* HfZr2TiO8 (P2), shear strain of +2.25% between the [010] and [001] directions: r2SCAN meta-GGA conduction-band effective mass 0.94 m_0
* Al5InTe3Se3, sheet, +4% biaxial strain in its plane: DFT (PBEsol) conduction-band effective mass 0.21 m_0
* Zr2TiGeO8 (Cm), biaxial ε_∥ = +1%, (100) plane: TPSS conduction-band effective mass 1.39 m_0
* ScBiTa2O4S4, free-standing 2D crystal: DFT (PBEsol) (remark: doubtful) conduction-band effective mass 0.88 m_0
* Ga3PAs2 (Cc), (010) plane strained biaxially by +2.25%, remaining dimensions unchanged: DFT (PBEsol) conduction-band effective mass 0.03 m_0
* Al2AsSb (P3m1), +2% uniaxial strain along [0001]: PBE+D3(BJ) conduction-band effective mass 0.10 m_0
* SnGeSi2O8 (Pm): DFT (PBEsol) conduction-band effective mass 0.33 m_0
* La5AlO9 (R3): rSCAN conduction-band effective mass 3.21 m_0
* BaTiO3 (Amm2), +1.5% biaxial strain in the (010) plane: GLLB-SC conduction-band effective mass 0.94 m_0 [lab value: unstrained BaTiO3 (P4mm): electron mass 6.5 m_e]
* ordered Cd0.2Zn0.8S (P3m1): DFT (PBEsol) conduction-band effective mass 0.18 m_0
* CsInHf2O6 (P4/mmm), P = 3 GPa: DFT (PBE) (remark: doubtful: the gap is so narrow that the bands may be inverted) conduction-band effective mass 0.27 m_0
* WMoS2Se2 (P-3m1), -1% uniaxial deformation along [1-100]: GFN1-xTB (tight binding) (remark: doubtful: it relaxed to a cell whose proportions differ from the given one's by over 8%) conduction-band effective mass 0.96 m_0
* vacancy-ordered double perovskite Cs2SnCl6 (Fm-3m): PBEsol+D3(BJ) conduction-band effective mass 0.55 m_0
* SiGe (P21/m), +2% biaxial strain in the (001) plane: DFT-LDA (remark: doubtful) conduction-band effective mass 0.29 m_0
* InGa2AlO6 (R3): DFT (PBE) conduction-band effective mass 0.25 m_0
* CdZn3S2Se2 (P3m1): DFT (PBE) conduction-band effective mass 0.11 m_0